{"formula": "thermal ALD cycle Co(acac)3 → Si₂Cl₆ → H₂ for CoSi₂ on the Si-terminated (111) face of CoSi₂", "case": "doses: 10 Pa for 2 s then 100 Pa for 10 s then 100 Pa for 10 s, with 5 s purges, acac: acetylacetonate", "xc": "a mean-field microkinetic model on optB88-vdW//rev-vdW-DF2 (worse than guessing on published processes)", "remark": "this model missed its lab check; growth from the precursor alone may be false; the model has no sink for the precursor's carbon, so any that stays limits growth; no growth of CoSi2, with solid SiO2 favoured; that may be false, as this functional puts deposition too far uphill; not yet steady", "net Co GPC at 200 °C [atoms/nm²]": 0.00, "net Si GPC at 200 °C [atoms/nm²]": 0.013, "net Co GPC at 300 °C [atoms/nm²]": 0.0097, "net Si GPC at 300 °C [atoms/nm²]": 0.054}
{"formula": "cubic strontium titanate", "case": "Taᵢ center, optimal growth conditions for doping, Ta at 0 eV on a chemical-potential scale where the pure element is 0", "xc": "r2SCAN with HSE06 band edges", "remark": "a lower state may be missing; an unsure finite-size correction; not checked against measurements", "defect formation energy ΔH_D,q (q = +5, E_F = E_V) [eV]": -9.84, "defect formation energy with E_F halfway between the VBM and CBM [eV]": -1.52}
{"formula": "N₂ adsorbed on the fluorinated wurtzite ZnO(101̄0) surface with a surface F density of 11.9 nm⁻²", "case": "molecularly adsorbed at 0.75 per nm²", "xc": "RPBE-D3//r2SCAN+rVV10", "remark": "not checked against measurements; the surface is metastable, as it has a lower form", "adsorption energy, defined as E(adsorbate/surface) − E(surface) − E(free adsorbate) [eV]": -0.11}
{"formula": "the gas-phase reaction SiCl3OCH(CH3)2 → CH3CHCH2 + SiCl3OH", "xc": "optB88-vdW//PBE0-D3(BJ)", "remark": "the same calculation in ωB97M-V missed its lab check on main-group barriers", "single-step activation enthalpy at 298 K [kJ/mol]": 188.7}
{"formula": "PF* dissociation into F* + P* over Si-terminated IrSi(011) (axis order b < a < c)", "xc": "r2SCAN+rVV10//rev-vdW-DF2", "remark": "the same calculation in rev-vdW-DF2 missed its lab check", "energy barrier for the surface reaction from the adsorbed initial state [eV]": 0.24}
{"formula": "OH-functionalized amorphous SiO₂ at 4.1 OH/nm²", "case": "etch step (*O)SiF3 + HBr(g) → *OH + SiBrF3(g) (HBr breaking the last Si-O back bond; once the site has reacted with 2 HF), Si center with bond distances of 1.56, 1.57 and 1.57 Å to F and 1.60 Å to O before reaction, 1.60 Å bond cleaved, 1.45 nm² simulation cell", "xc": "HSE06-D3(BJ)//r2SCAN+rVV10", "remark": "r2SCAN+rVV10 missed its lab check on barriers; a lower path may exist; one patch of a glass that a learned potential made; one site of one small amorphous model; the surface is metastable, as it has a lower form", "forward barrier from the adsorbed state [eV]": 1.26, "E(TS) − E(separated reactants) [eV]": 0.85, "reverse barrier from the adsorbed products [eV]": 0.73}
{"formula": "N₂ substituting for Se in freestanding monolayer 2H-WSe₂", "xc": "rev-vdW-DF2", "q at E_F = E_VBM + E_g/2 [e]": 0.00}
{"formula": "copper", "sg": "Fm3̄m, cubic", "case": "interstitial H paired with Ti substituting for Cu, 108-site cell, d_pair = 3.15 Å, 3 host neighbors in common, CN(H–Cu) = 6", "xc": "RPBE on rescaled r2SCAN geometries", "remark": "not checked against measurements", "binding energy (positive for attraction) [eV]": -0.086}
{"formula": "niobium trialuminide", "sg": "I4/mmm, tetragonal", "case": "Al randomly substituted for Nb, D0₂₂ structure, 6.2 defects per 100 lattice sites, i.e. 25% of the Nb sublattice", "xc": "DFT (PBEsol)", "density of states at the Fermi level [states/(eV atom)]": 0.29}
{"formula": "baddeleyite-type hafnium oxide", "case": "Bᵢ center, spin magnetic moments of 0 and 1 μB in charge states +3 and +2, respectively, metastable in charge state +3", "xc": "DFT (r2SCAN)", "remark": "one charge is never the lowest (negative U); such energies were too low in their lab check", "vertical photoionisation energy for electron release from charge state +2 [eV]": 3.26}
{"formula": "Sc-doped rutile TiO₂ with 2 Sc replacing Ti and 1 O vacancy per 8 formula units", "case": "single-domain (101) thin film coherent with IrO₂, at 0 K and constant strain, energetically preferred among sampled configurations, P1 structure, axes of the rutile parent cell", "xc": "r2SCAN+rVV10 with PBEsol's Born charges and ε∞", "remark": "this method missed its lab check; undoped rutile TiO2 comes out much too soft", "large-signal out-of-plane permittivity over ±1 MV/cm": 41.9, "induced out-of-plane polarisation at a field of 1 MV/cm, in the stiffer sense [μC cm⁻²]": 3.57, "out-of-plane energy storage density at 1 MV/cm (stiffer polarity) [J/cm³]": 1.77}
{"formula": "3C-silicon carbide", "sg": "F4̄3m, cubic", "case": "Cd_{Si} center, q = -2, n_def = 1 × 10²⁰ cm⁻³, no scattering by free carriers", "xc": "HSE06 (partly with r2SCAN force constants) + T-matrix and Boltzmann transport", "remark": "the same calculation in r2SCAN missed its lab check on dopants that give free carriers; the defect's scattering is probably a little low; may not be converged in the phonon mesh; from a small supercell, whose images affect the defect strongly", "lattice thermal conductivity reduction at 300 K [%]": 61, "extra thermal resistivity at T = 300 K [m K/kW]": 2.9}
{"formula": "gas-phase dissociative ionization e⁻ + Pt(MeCp)Me2 → Pt(MeCp)Me⁺ + CH3 + 2 e⁻", "xc": "ωB97M-V//ωB97X-D3(BJ)", "remark": "not checked against measurements", "thermodynamic threshold (T = 0 K) [eV]": 9.41}
{"formula": "hydroxylated monoclinic ZrO₂(1̄11) with 4.5 bridging OH nm⁻²", "case": "reaction O-H* + Hf(NMe2)4 → O-Hf(NMe2)3* + HNMe2 (Hf(NMe2)4 = tetrakis(dimethylamido)hafnium) at a full inhibitor layer of butylphosphonic acid (bound by BuPO3H2 + OH* → PC4H10O3* + H2O; 4.5 per nm²), in-plane cell area 1.33 nm², pressure of the gas 10 Pa", "xc": "transition-state theory on HSE06-D3(BJ)//r2SCAN+rVV10", "remark": "not checked against measurements; from a constrained structure, not a true saddle; the reference layer relaxed to a lower form; with estimated vibrations", "log10(k/s⁻¹) from the adsorbed state at 250 °C": -101.0}
{"formula": "two-layer InSe in parallel orientation (lower layer AbbA, upper layer BccB)", "case": "ε_xx = ε_yy = -1%, atomic planes listed from the bottom, A/B/C for anions and a/b/c for cations", "xc": "rev-vdW-DF2", "remark": "not checked against measurements", "theoretical VBM–CBM gap [eV]": 1.11}
{"formula": "wurtzite gallium nitride", "sg": "P6₃mc, hexagonal", "case": "V_{Ga} center, charge -1, spin 1, about Cs symmetry, nucleus: N with 3 Ga at 1.86 to 1.87 Å, 3.48 Å from the atom with the most spin, mean of 2 alike", "xc": "DD-PBE0 on HSE06 geometries", "isotropic hyperfine parameter A_iso of ¹⁴N [MHz]": 4.06, "nitrogen-14 anisotropic hyperfine parameter (A∥ − a)/2 [MHz]": 2.00, "quadrupolar coupling constant C_Q for nitrogen-14 [MHz]": -1.76, "spin density integrated over the atom's Voronoi cell [electrons]": 0.082}
{"formula": "the reaction Al(N(CH3)2)2F* → Al(N(CH3)2)2* + F* on Al/Co-terminated CoAl(110)", "xc": "optB88-vdW//rev-vdW-DF2", "remark": "this method puts whole depositions too far uphill", "energy of reaction with all species adsorbed separately [eV]": 0.96}
{"formula": "wurtzite AlN with Ga on 12.5% of the cation sites and La on 12.5% of the cation sites", "case": "stress-free, one quasi-random Al36Ga6La6N48 cell", "xc": "hybrid DFT (HSE06)", "static k value perpendicular to the c-axis at fixed strain": 10.50, "clamped static relative permittivity along the c axis": 12.42}
{"formula": "the reaction Ru(C6H6)* → Ru* + C6H6* on Ru(10-11)", "xc": "harmonic transition-state theory on rev-vdW-DF2", "remark": "this method missed its lab check on barriers; an earlier saddle may be higher", "log10 of the forward rate constant in s⁻¹ at 200 °C": 10.8, "log10 of the forward rate constant in s⁻¹ at 300 °C": 11.2, "log10 of the forward rate constant in s⁻¹ at 400 °C": 11.5, "base-10 logarithm of the per-site reverse rate constant in s⁻¹ at 300 °C and unit coverages": 7.9}
{"formula": "pristine AlN(101̄0)", "case": "ordered monolayer of the thiol C8H18S (R-SH → RS* + H*, R = octyl, H* on a surface anion), surface density 3.24 molecules per nm², 1 in each cell", "xc": "rev-vdW-DF2", "remark": "this kind of calculation missed its lab check", "adlayer thickness from the outermost atom of the uncoated surface to that of the adsorbates, disregarding hydrogen [Å]": 8.3}
{"formula": "amorphous mixed oxide of indium, gallium and zinc in the atomic proportions 5:1:6", "case": "Zn atom (bonded to 4 O; 3.81 Å from the defect) at an O vacancy holding one H (charge -1; as H on metal; the missing O was bonded to 4 In; nearest metals In at 1.7 Å, In at 2.2 Å, In at 2.3 Å, In at 2.6 Å and In at 3.7 Å)", "xc": "DFT (r2SCAN)", "remark": "not checked against measurements; a learned potential made the glass; it may ionize in a larger cell; metals trap two of the electrons, and in HSE06 such forms are almost never as stable as charge +1; without the cell's charged background, about 0.2 eV higher per unit of positive charge; with the core hole its sign may differ", "Zn 1s XPS binding energy shift (initial-state approximation) referenced to the mean of all Zn sites in the defect-free film [eV]": 0.33, "ΔE_B(Zn 1s, initial state) with respect to the same site in the defect-free cell [eV]": 0.19}
{"formula": "amorphous oxide of In and Zn in the atomic ratio 1:2", "case": "In atom (bonded to 6 O; 3.49 Å from the defect) at interstitial H (charge -1; as a hydroxyl; nearest metals Zn at 2.5 Å, Zn at 2.5 Å, Zn at 2.6 Å, Zn at 2.6 Å and In at 2.7 Å)", "xc": "DFT (r2SCAN)", "remark": "not checked against measurements; a learned potential made the glass; it may ionize in a larger cell; metals trap two of the electrons, and in HSE06 such forms are almost never as stable as charge +1; without the cell's charged background, about 0.2 eV higher per unit of positive charge; with the core hole its sign may differ", "In 1s XPS binding energy shift (initial-state approximation) referenced to the mean of all In sites in the defect-free film [eV]": -0.07, "ΔE_B(In 1s, initial state) with respect to the same site in the defect-free cell [eV]": -0.23}
{"formula": "the reaction MoCp(CO)2(NO)* → Mo(CO)2(NO)* + (Cp)* on Mo(110) precovered with 11.4 H per nm²", "case": "1.75 nm² cell", "xc": "RPBE//rev-vdW-DF2", "remark": "DFT didn't follow the whole path; the clean surface's value is doubtful", "transition-state energy relative to that on the clean surface, both referenced to the gas phase [eV]": 2.62}
{"formula": "a single Au adatom on Au(111) under 1.5% of biaxial compression", "xc": "transition-state theory on PBEsol with r2SCAN+rVV10's prefactor", "remark": "not checked against measurements; only a scale, as the barrier is under 3 kT", "per-path rate constant for hopping in the lowest-barrier direction at 250 °C [s⁻¹]": 9.7e+10, "per-path rate constant for hopping in the lowest-barrier direction at 400 °C [s⁻¹]": 1.7e+11}
{"formula": "clean TiN(100) surface", "case": "reaction MoO2Cl2 → MoO2Cl2* (between the inhibitors) at a full inhibitor layer of aniline (bound by aniline → C6H6N* + ½ H2; 4.5 per nm²), 1.78 nm² periodic slab model", "xc": "rev-vdW-DF2//r2SCAN+rVV10", "remark": "not checked against measurements; its electronic state is in doubt; the top may be a constrained point on the way into the layer", "activation energy E_a referenced to the adsorbed state [eV]": 1.31}
{"formula": "dissociative ionization of gas-phase GeFI by electron impact to give GeI⁺ + F + 2e⁻", "xc": "CCSD(T)//ωB97X-D3(BJ)", "remark": "not checked against measurements", "thermodynamic threshold (T = 0 K) [eV]": 12.45}
{"formula": "gas-phase dissociative ionization e⁻ + ZnEtBr → ZnBr⁺ + C2H5 + 2 e⁻", "xc": "r2SCAN-D4//ωB97X-D3(BJ)", "remark": "not checked against measurements", "thermodynamic threshold (T = 0 K) [eV]": 11.56}
{"formula": "K–Hg pair (neutral atoms, isolated)", "case": "lowest-energy electronic state found", "xc": "scalar-relativistic r2SCAN", "energy difference ΔE between the second-lowest and lowest electronic configurations found at a separation of 2.8 Å [eV]": 0.48, "energy difference ΔE between the second-lowest and lowest electronic configurations found at a separation of 3 Å [eV]": 0.63, "energy difference ΔE between the second-lowest and lowest electronic configurations found at a separation of 3.25 Å [eV]": 0.79}
{"formula": "first transition state in the aqueous cleavage of the Si-N bond of Si(OH)3-NHSiH3 (a cluster model of silicon nitride) by HF with H3PO4", "case": "3 further explicit waters, etchant at 1 mol/L, its parts already together, associative path; at this point: Si-F forms", "xc": "B3LYP-D4/C-PCM", "length of the Si–N bond to the leaving group [Å]": 1.873, "unsigned wavenumber of the imaginary mode [cm-1]": 252, "internuclear distance of the nascent Si–F bond [Å]": 2.346, "∠(forming bond, bond to LG) [degrees]": 173}
{"formula": "the reaction cyclo[C(CH2CH3)(SiH3)CHCHCHCH]* → (EtCp)* + SiH3* on Ru/Si-terminated CsCl-type RuSi(110)", "xc": "rev-vdW-DF2", "remark": "not checked against measurements", "energy of reaction with all species adsorbed separately [eV]": -0.01}
{"formula": "C", "sg": "Fd-3m", "case": "vacancy of C next to interstitial H, charge -1, C3v symmetry", "xc": "HSE06 at r2SCAN's lattice", "length of the defect's H-C bond [Å]": 1.074}
{"formula": "amorphous Al2O3 with 7.2 OH per nm²", "case": "reaction O-[C3H9Si]* + MoO2Cl2 → O-MoOCl2(O[C3H9Si])* at a full inhibitor layer of chlorotrimethylsilane (bound by SiMe3Cl + H* → SiC3H9* + HCl; 2.7 per nm²), 1.11 nm² cell", "xc": "r2SCAN+rVV10", "remark": "one patch of a glass that a learned potential made; the slab has a lower form", "transition-state Si-O distance of the reacting pairs, shorter of the two [Å]": 1.90, "transition-state Si-O distance of the reacting pairs, longer of the two [Å]": 1.95, "transition-state Mo–O distance (reacting atoms) [Å]": 2.08}